With RPBE//rev-vdW-DF2, we obtain for CH2CCCHCHCHC* on Rh(211) (remark: the same calculation in rev-vdW-DF2 missed its lab check) a formation energy referenced to gas-phase CH4 and H2 of 8.64 eV. Calculations on a SrTiO3-based perovskite alloy with 1 Ga on the Ti sublattice and 1 F on the O sublattice per 4 formula units (Pm-symmetry configuration, lowest in energy of those found, stress σ = 0, pseudocubic directions with c ≥ b ≥ a) with r2SCAN+rVV10 (remark: not checked against measurements) yield a unit cell parameter a of 3.872 Å, a unit cell parameter b of 3.888 Å, a length of lattice vector c of 3.939 Å, a volume per f.u. of 59.29 Å³ and a mean metal–anion–metal bridging angle between octahedra of 171.2 °. With transition-state theory on r2SCAN+rVV10, we obtain for trimethylindium adsorbed on a full inhibitor layer of (dimethylamino)trimethylsilane (bound by SiMe3(NMe2) + H* → SiC3H9* + C2H7N; 2.8 per nm²), less one molecule per cell, on amorphous SiO2 with 4.1 OH per nm² (1.45 nm² cell, gas at 10 Pa) (remark: not checked against measurements; one patch of a glass that a learned potential made; the slab has a lower form; with estimated vibrations) a log10 θeq of the intact molecule at 250 °C, neglecting reactions of -8.2. With r2SCAN ΔSCF on HSE06 geometries, we obtain for an O atom (bonded to 2 Si at 1.65 to 1.68 Å with an angle of 121°; 4.9 Å from the defect's centre; 0.7 Å into the amorphous SiO2 from the interface) at an O vacancy (charge 0; 0.6 Å into the amorphous SiO2 from the interface) in a stack of SiO2-covered 4H-SiC(11-20) (remark: atoms' shifts narrowly missed their lab check; one small model of the interface) an O 1s binding energy shift with respect to the same atom without the defect of 0.00 eV. With PBE0-D3(BJ)/SMD//B3LYP-D4 with no outer waters, we obtain for the aqueous conversion of [In(C2O4)(H2O)4]⁺ (octahedral, singlet, ligand bound by 2 carboxyl O) to [In(C2O4)(H2O)5]⁺ (capped trigonal prismatic, singlet, ligand bound by 2 carboxyl O) (balanced by liquid water; ligand, in any protonation state: oxalate) (remark: not checked against measurements) a standard Gibbs energy change at 25 °C of 15.0 kJ mol⁻¹. With r2SCAN with half a core hole, we obtain for an O atom (neighbours Zn at 1.93 Å (which has 4 O), Zn at 1.94 Å (4 O), Zn at 1.97 Å (4 O), Zn at 1.97 Å (4 O); 2.82 Å from the defect) at an O vacancy (charge 0; the missing O was bonded to 1 In and 3 Zn; nearest metals Zn at 1.7 Å, In at 1.9 Å, Zn at 2.1 Å, Zn at 2.4 Å and Zn at 3.2 Å) in amorphous In-Zn oxide (In:Zn = 1:3) (1 eV broadening, energy scale calibrated to ZnO's measured peak) (remark: not checked against measurements; a learned potential made the glass; it may ionize in a larger cell) a peak absorption cross section at the oxygen K edge (1st peak out of 3) of 1.13 Mb, an oxygen K-edge photoabsorption cross section at peak 2 of 3 of 1.17 Mb and an O K-edge absorption cross section at the 3rd of 3 peaks of 0.62 Mb. With rev-vdW-DF2//r2SCAN+rVV10, we obtain for the reaction O-H* + MoCl5 → O-MoCl4* + HCl at a full inhibitor layer of CF3C2H4SH (bound by CF3C2H4SH + OH* → C3H4SF3* + H2O; 2.7 per nm²) on a-Al2O3 (7.2 OH/nm²) (slab cell with a surface area of 1.11 nm²) (remark: not checked against measurements; an unconfirmed saddle; one patch of a glass that a learned potential made; other bonds change too; the slab has a lower form) a ΔE‡ relative to the separated reactants of 0.24 eV, an Ea from the adsorbed state of 1.92 eV and a change in transition-state energy on inhibition, inhibited minus uninhibited, most favourable site on each surface of 1.26 eV. With PBE0-D3(BJ), we obtain for the gas-phase reaction BH2(OiPr) → BH(OiPr) + H (remark: not checked against measurements) a BDE_298 of 416.6 kJ mol⁻¹ and a ΔS(298 K, 1 bar) for the reaction of 119 J/(mol K). With rev-vdW-DF2//r2SCAN+rVV10, we obtain for 1,3-dimethylimidazol-2-ylidene adsorbed on hydroxylated anatase TiO2(001), with 4.7 terminal OH per nm² (non-dissociative adsorption, θ = 0.78 nm⁻²) (remark: not checked against measurements; the real surface's reconstruction is left out; at best metastable, as a reacted form is lower in r2SCAN+rVV10) an E_slab+ads − E_slab − E_ads,free of -1.31 eV. With harmonic transition-state theory on RPBE//rev-vdW-DF2, we obtain for the conversion of Mo(NH2)F2* and H* to Mo(NH2)F* and HF* on the mixed Mo–N termination of β-Mo2N(001) a base-10 logarithm of the per-site forward rate constant in s⁻¹ at 200 °C and unit coverages of -4.3, a base-10 logarithm of the per-site forward rate constant in s⁻¹ at 300 °C and unit coverages of -1.2, a base-10 logarithm of the per-site forward rate constant in s⁻¹ at 400 °C and unit coverages of 1.0 and a log10 of the reverse rate coefficient in s⁻¹ per surface site at 300 °C, for unit coverages of the reacting species of 10.9. With optB88-vdW//r2SCAN+rVV10, we obtain for the reaction MoCl5 → MoCl5* (between the inhibitors) at a full inhibitor layer of 1-hexyne (bound by BuCCH → C6H9* + ½ H2; 5.6 per nm²) on bare TiN(100) surface (slab cell with a surface area of 1.78 nm²) (remark: not checked against measurements; other bonds change too; the inhibitors move aside, over an unknown barrier) an energy of the adsorbed products relative to the separated reactants of -2.17 eV. Calculations on LiCu2Si in Fm-3m with r²SCAN (remark: not checked against measurements) yield a specific Sharvin conductance, (001) plane of 0.812 ×10¹⁵ S/m², a specific Sharvin conductance, (110) plane of 0.814 ×10¹⁵ S/m², a specific Sharvin conductance, (111) plane of 0.837 ×10¹⁵ S/m² and a ⟨G/A⟩ in the ballistic limit, averaged over all plane normals of 0.822 ×10¹⁵ S/m².